Calculated properties

compound & symmetry & system & functional & remark & formation enthalpy [eV] \\
\hline
GaScY & P4/nmm, #129 & neutral Ga-on-Sc antisite defect, relative to the pure elements, supercell of 24 atoms & HSE06 & doubtful: it includes the strain energy of another functional's geometry & -0.26 \\
Ca2Pt3RuSi4 & P-4m2, #115 & neutral Pt vacancy defect (5-fold site), relative to the pure elements, supercell of 30 atoms & MS-B86bl & doubtful: it includes the strain energy of another functional's geometry & 3.00 \\
Al3B2As5 & R3m & neutral B vacancy (site 1 of 2), 70-atom cell, from the pure elements & r²SCAN+SOC & doubtful: it includes the strain energy of another functional's geometry & 1.16 \\
Al5CuMn4 & P4/mmm, #123 & neutral Cu vacancy defect, relative to the pure elements, supercell of 40 atoms & r2SCAN & - & 0.67 \\